We ran PBE0-D3(BJ)/SMD//B3LYP-D4 with 12 explicit outer waters on the deprotonation of [Cd(C2H6O7P2)(H2O)4] to [Cd(C2H5O7P2)(H2O)4]⁻ and H⁺ in aqueous solution (ligand, in any protonation state: 1-hydroxyethane-1,1-diphosphonate) (remark: the same calculation in ωB97M-V/SMD missed its lab check; the method's mean absolute error on like measurements is 2.2 log units) and found that its acid ionization constant (pK_a) at 25 °C is 4.9.
When the protolytic equilibrium [WO2(H3SiO4)2(H2O)2] ⇌ H⁺ + [WO2(H3SiO4)2(OH)]⁻ + H2O in aqueous medium (ligand, in any protonation state: silicate) is calculated with LC-ωPBE-D3(BJ)/SMD//B3LYP-D4 with no outer waters and a literature proton hydration energy (remark: the same calculation in ωB97M-V/SMD missed its lab check; the method's mean absolute error on like measurements is 4.1 log units), the acid ionization constant (pK_a) at 25 °C is 2.8.
When the aqueous equilibrium [Mn(HSO4)(H2O)5]⁺ ⇌ [Mn(SO4)(H2O)5] + H⁺ (ligand, in any protonation state: sulfate) is calculated with ωB97M-V/SMD//B3LYP-D4 with no outer waters and a literature proton hydration energy (remark: this method missed its lab check; the method's mean absolute error on like measurements is 4.1 log units), the acid ionization constant (pK_a) at 25 °C is -3.1 and the standard Gibbs energy of reaction (ΔrG°) at 25 °C is -17.7 kJ mol⁻¹.
When the dissociation of [Au(C2H8NO)(OH)(H2O)2]³⁺ in water into [Au(C2H6NO)(H2O)2]²⁺, H2O and H⁺ (ligand, in any protonation state: ethanolamine) is calculated with r2SCAN-D4/SMD//B3LYP-D4 with no outer waters and a literature proton hydration energy (remark: the same calculation in ωB97M-V/SMD missed its lab check; the method's mean absolute error on like measurements is 4.0 log units; a structure keeps a stray imaginary mode), the acid ionization constant (pK_a) at 25 °C is -12.5.
When [Ru(SO4)2(H2O)4]⁻ = [Ru(SO4)2(OH)(H2O)3]²⁻ + H⁺ (aqueous) (ligand, in any protonation state: sulfate) is calculated with ωB97M-V/C-PCM//B3LYP-D4 with no outer waters and a literature proton hydration energy (remark: the same calculation in ωB97M-V/SMD missed its lab check), the acid ionization constant (pK_a) at 25 °C is 1.3.
When the aqueous equilibrium [In(C3H4N2)2(H2O)4]³⁺ ⇌ [In(C3H4N2)2(OH)(H2O)3]²⁺ + H⁺ (ligand, in any protonation state: imidazole) is calculated with r2SCAN-D4/SMD//B3LYP-D4 with 12 explicit outer waters (remark: the same calculation in ωB97M-V/SMD missed its lab check; the method's mean absolute error on like measurements is 2.6 log units; a structure keeps a stray imaginary mode), the acid ionization constant (pK_a) at 25 °C is 2.5.
We ran ωB97M-V/C-PCM//B3LYP-D4 with no outer waters and a literature proton hydration energy on the reaction [Ru(C2HO4)(H2O)5]⁺ ⇌ [Ru(C2O4)(H2O)4] + H2O + H⁺ in aqueous solution (ligand, in any protonation state: oxalate) (remark: the same calculation in ωB97M-V/SMD missed its lab check) and found that its acid ionization constant (pK_a) at 25 °C is -0.9.
When the reaction [La(SO4)(H2O)8]⁺ ⇌ [La(SO4)(OH)(H2O)6] + H2O + H⁺ in aqueous solution (ligand, in any protonation state: sulfate) is calculated with ωB97M-V/SMD//B3LYP-D4 with 12 explicit outer waters (remark: this method missed its lab check; the method's mean absolute error on like measurements is 1.6 log units), the acid ionization constant (pK_a) at 25 °C is 8.8 and the standard Gibbs energy of reaction (ΔrG°) at 25 °C is 50.3 kJ mol⁻¹.
We ran ωB97M-V/C-PCM//B3LYP-D4 with no outer waters and a literature proton hydration energy on the aqueous reaction [As(C3H2O4)(OH)4]⁻ → [AsO2(C3H2O4)(OH)]²⁻ + H2O + H⁺ (ligand, in any protonation state: malonate) (remark: the same calculation in ωB97M-V/SMD missed its lab check) and found that its acid ionization constant (pK_a) at 25 °C is 8.0.
When the reaction [Cr(H3SiO4)(H2O)5]²⁺ ⇌ [Cr(H3SiO4)(OH)(H2O)4]⁺ + H⁺ in aqueous solution (ligand, in any protonation state: silicate) is calculated with PBE0-D3(BJ)/SMD//B3LYP-D4 with no outer waters and a literature proton hydration energy (remark: the same calculation in ωB97M-V/SMD missed its lab check; the method's mean absolute error on like measurements is 4.1 log units), the acid ionization constant (pK_a) at 25 °C is 0.7.
We ran r2SCAN-D4/SMD//B3LYP-D4 with 12 explicit outer waters on the protolytic equilibrium [Sr(C6H6O7)(H2O)6] ⇌ H⁺ + [Sr(C6H5O7)(H2O)5]⁻ + H2O in aqueous medium (ligand, in any protonation state: citrate) (remark: the same calculation in ωB97M-V/SMD missed its lab check; the method's mean absolute error on like measurements is 2.6 log units) and found that its acid ionization constant (pK_a) at 25 °C is 1.3.
When the aqueous equilibrium [Fe(C2H4NO2)(H2O)4]⁺ ⇌ [Fe(C2H4NO2)(OH)(H2O)3] + H⁺ (ligand, in any protonation state: glycinate) is calculated with r2SCAN-D4/SMD//B3LYP-D4 with no outer waters and a literature proton hydration energy (remark: the same calculation in ωB97M-V/SMD missed its lab check; the method's mean absolute error on like measurements is 4.0 log units), the acid ionization constant (pK_a) at 25 °C is 9.9.
We ran ωB97M-V/C-PCM//B3LYP-D4 with no outer waters and a literature proton hydration energy on the deprotonation of [Sn(C3H2O4)(OH)2(H2O)2] to [Sn(C3H2O4)(OH)3(H2O)]⁻ and H⁺ in aqueous solution (ligand, in any protonation state: malonate) (remark: the same calculation in ωB97M-V/SMD missed its lab check) and found that its acid ionization constant (pK_a) at 25 °C is -2.7.
When [Ga(C3H4N2)2(H2O)4]³⁺(aq) ⇌ [Ga(C3H4N2)2(OH)(H2O)3]²⁺(aq) + H⁺(aq) (ligand, in any protonation state: pyrazole) is calculated with ωB97M-V/C-PCM//B3LYP-D4 with no outer waters and a literature proton hydration energy (remark: the same calculation in ωB97M-V/SMD missed its lab check), the acid ionization constant (pK_a) at 25 °C is -9.1.
We ran DLPNO-CCSD(T)/CBS//B3LYP-D4 plus ωB97M-V/SMD solvation with no outer waters and a literature proton hydration energy on the aqueous equilibrium [Ta(HPO4)(OH)4(H2O)]⁻ ⇌ [TaO(HPO4)(OH)3(H2O)]²⁻ + H⁺ (ligand, in any protonation state: phosphate) (remark: the same calculation in ωB97M-V/SMD missed its lab check; the method's mean absolute error on like measurements is 4.4 log units) and found that its acid ionization constant (pK_a) at 25 °C is 4.3.
When the aqueous equilibrium [Au(C2H3N3)(H2O)]⁺ ⇌ [Au(C2H3N3)(OH)] + H⁺ (ligand, in any protonation state: 1,2,4-triazole) is calculated with LC-ωPBE-D3(BJ)/SMD//B3LYP-D4 with no outer waters and a literature proton hydration energy (remark: the same calculation in ωB97M-V/SMD missed its lab check; the method's mean absolute error on like measurements is 4.1 log units), the acid ionization constant (pK_a) at 25 °C is 6.2.
We ran ωB97M-V/SMD//B3LYP-D4 with no outer waters and a literature proton hydration energy on the aqueous equilibrium [Sn(C2H7O7P2)(H2O)4]⁺ ⇌ [Sn(C2H6O7P2)(H2O)3] + H2O + H⁺ (ligand, in any protonation state: 1-hydroxyethane-1,1-diphosphonate) (remark: this method missed its lab check; the method's mean absolute error on like measurements is 4.1 log units) and found that its acid ionization constant (pK_a) at 25 °C is -7.1 and its standard Gibbs energy of reaction (ΔrG°) at 25 °C is -40.4 kJ mol⁻¹.
We ran ωB97M-V/SMD//B3LYP-D4 with 12 explicit outer waters on the loss of H⁺ from [Pt(C2H4NO2)(H2O)2]⁺ to give [Pt(C2H4NO2)(OH)(H2O)] in water (ligand, in any protonation state: glycinate) (remark: this method missed its lab check; the method's mean absolute error on like measurements is 1.6 log units) and found that its acid ionization constant (pK_a) at 25 °C is 5.9 and its standard Gibbs energy of reaction (ΔrG°) at 25 °C is 33.9 kJ mol⁻¹.
When the reaction [Ga(CH3N5)2(OH)2(H2O)2]⁺ ⇌ [Ga(CH2N5)(CH3N5)(OH)2(H2O)] + H2O + H⁺ in aqueous solution (ligand, in any protonation state: 5-aminotetrazolate) is calculated with r2SCAN-D4/SMD//B3LYP-D4 with no outer waters and a literature proton hydration energy (remark: the same calculation in ωB97M-V/SMD missed its lab check; the method's mean absolute error on like measurements is 4.0 log units), the acid ionization constant (pK_a) at 25 °C is 3.7.
When the aqueous equilibrium [Ca(C3H3O4)(H2O)6]⁺ + H2O ⇌ [Ca(C3H2O4)(H2O)7] + H⁺ (ligand, in any protonation state: malonate) is calculated with PBE0-D3(BJ)/SMD//B3LYP-D4 with 12 explicit outer waters (remark: the same calculation in ωB97M-V/SMD missed its lab check; the method's mean absolute error on like measurements is 2.2 log units), the acid ionization constant (pK_a) at 25 °C is 2.9.
When the reaction [Ce(C2H6O7P2)(OH)(H2O)5]⁺ ⇌ [Ce(C2H5O7P2)(OH)(H2O)4] + H2O + H⁺ in aqueous solution (ligand, in any protonation state: 1-hydroxyethane-1,1-diphosphonate) is calculated with r2SCAN-D4/SMD//B3LYP-D4 with 12 explicit outer waters (remark: the same calculation in ωB97M-V/SMD missed its lab check; the method's mean absolute error on like measurements is 2.6 log units), the acid ionization constant (pK_a) at 25 °C is -4.7.
We ran PBE0-D3(BJ)/SMD//B3LYP-D4 with no outer waters and a literature proton hydration energy on the deprotonation of [TaF2(OH)3(H2O)] to [TaOF2(OH)2(H2O)]⁻ and H⁺ in aqueous solution (remark: the same calculation in ωB97M-V/SMD missed its lab check; the method's mean absolute error on like measurements is 4.1 log units) and found that its acid ionization constant (pK_a) at 25 °C is 4.3.
We ran r2SCAN-D4/SMD//B3LYP-D4 with 12 explicit outer waters on the deprotonation of [Mg(C2H6O7P2)(H2O)4] to [Mg(C2H5O7P2)(H2O)4]⁻ and H⁺ in aqueous solution (ligand, in any protonation state: 1-hydroxyethane-1,1-diphosphonate) (remark: the same calculation in ωB97M-V/SMD missed its lab check; the method's mean absolute error on like measurements is 2.6 log units) and found that its acid ionization constant (pK_a) at 25 °C is 6.4.
We ran r2SCAN-D4/SMD//B3LYP-D4 with 12 explicit outer waters on the reaction [Co(C2H4NO2)(H2O)4]²⁺ ⇌ [Co(C2H4NO2)(OH)(H2O)3]⁺ + H⁺ in aqueous solution (ligand, in any protonation state: glycinate) (remark: the same calculation in ωB97M-V/SMD missed its lab check; the method's mean absolute error on like measurements is 2.6 log units) and found that its acid ionization constant (pK_a) at 25 °C is 6.1.
We ran ωB97M-V/SMD//B3LYP-D4 with no outer waters and a literature proton hydration energy on the reaction [Co(CH2N5)(H2O)5]²⁺ ⇌ [Co(CH2N5)(OH)(H2O)4]⁺ + H⁺ in aqueous solution (ligand, in any protonation state: 5-aminotetrazolate) (remark: this method missed its lab check; the method's mean absolute error on like measurements is 4.1 log units; a ligand is largely a radical, so the oxidation state is only formal; a structure keeps a stray imaginary mode) and found that its acid ionization constant (pK_a) at 25 °C is 6.6 and its standard Gibbs energy of reaction (ΔrG°) at 25 °C is 37.7 kJ mol⁻¹.
We ran ωB97M-V/SMD//B3LYP-D4 with 12 explicit outer waters on the aqueous equilibrium [La(HO2)2(H2O)5]⁺ ⇌ [La(HO2)2(OH)(H2O)3] + H2O + H⁺ (ligand, in any protonation state: peroxide) (remark: this method missed its lab check; the method's mean absolute error on like measurements is 1.6 log units) and found that its acid ionization constant (pK_a) at 25 °C is 12.6 and its standard Gibbs energy of reaction (ΔrG°) at 25 °C is 71.7 kJ mol⁻¹.
When the deprotonation of [Ni(CH2N5)2(H2O)4] to [Ni(CH2N5)2(OH)(H2O)3]⁻ and H⁺ in aqueous solution (ligand, in any protonation state: 5-aminotetrazolate) is calculated with ωB97M-V/SMD//B3LYP-D4 with no outer waters and a literature proton hydration energy (remark: this method missed its lab check; the method's mean absolute error on like measurements is 4.1 log units; a species may have a lower form), the acid ionization constant (pK_a) at 25 °C is 13.5 and the standard Gibbs energy of reaction (ΔrG°) at 25 °C is 77.2 kJ mol⁻¹.
We ran PBE0-D3(BJ)/SMD//B3LYP-D4 with 12 explicit outer waters on the reaction [Hg(C5H7O2)(H2O)3]⁺ ⇌ [Hg(C5H7O2)(OH)(H2O)] + H2O + H⁺ in aqueous solution (ligand, in any protonation state: acetylacetonate) (remark: the same calculation in ωB97M-V/SMD missed its lab check; the method's mean absolute error on like measurements is 2.2 log units) and found that its acid ionization constant (pK_a) at 25 °C is 2.9.
We ran ωB97M-V/SMD//B3LYP-D4 with no outer waters and a literature proton hydration energy on the reaction [Pb(C2H7O7P2)(H2O)4]⁺ ⇌ [Pb(C2H6O7P2)(H2O)3] + H2O + H⁺ in aqueous solution (ligand, in any protonation state: 1-hydroxyethane-1,1-diphosphonate) (remark: this method missed its lab check; the method's mean absolute error on like measurements is 4.1 log units) and found that its acid ionization constant (pK_a) at 25 °C is -4.2 and its standard Gibbs energy of reaction (ΔrG°) at 25 °C is -24.0 kJ mol⁻¹.
We ran PBE0-D3(BJ)/SMD//B3LYP-D4 with 12 explicit outer waters on the loss of H⁺ from [Pb(C3H3O4)(H2O)3]⁺ to give [Pb(C3H2O4)(H2O)3] in water (ligand, in any protonation state: malonate) (remark: the same calculation in ωB97M-V/SMD missed its lab check; the method's mean absolute error on like measurements is 2.2 log units) and found that its acid ionization constant (pK_a) at 25 °C is -1.9.
When the loss of H⁺ from [Pd(HSO4)(H2O)3]⁺ to give [Pd(SO4)(H2O)3] in water (ligand, in any protonation state: sulfate) is calculated with PBE0-D3(BJ)/SMD//B3LYP-D4 with 12 explicit outer waters (remark: the same calculation in ωB97M-V/SMD missed its lab check; the method's mean absolute error on like measurements is 2.2 log units; a species often fell apart among outer waters), the acid ionization constant (pK_a) at 25 °C is -6.6.
When the loss of H⁺ from [Ru(C2H4NO2)2(H2O)2]⁺ to give [Ru(C2H4NO2)2(OH)(H2O)] in water (ligand, in any protonation state: glycinate) is calculated with r2SCAN-D4/SMD//B3LYP-D4 with 12 explicit outer waters (remark: the same calculation in ωB97M-V/SMD missed its lab check; the method's mean absolute error on like measurements is 2.6 log units), the acid ionization constant (pK_a) at 25 °C is 3.1.